Calculations on TiIrRhPt in No. 47 (+3% uniaxial deformation along [100], cell otherwise fixed) with HSE yield a calculated band gap of 0.0 eV.

Experiment gives NbSe2 (2H, P63/mmc) at ambient pressure a band gap of 0 eV (a metal, no gap). Calculations on 1T-NbSe2 (P = 4 GPa) with HSE06+D3(BJ) yield a calculated band gap of 0.0 eV.

Calculations on MgNiPtZn in No. 216 (lattice parameters set to MgIrPtZn values) with GGA-PBEsol yield a calculated band gap of 0.0 eV.

With HSE, we obtain for BaMgZrSe4 in P4/nbm a calculated band gap of 3.3 eV.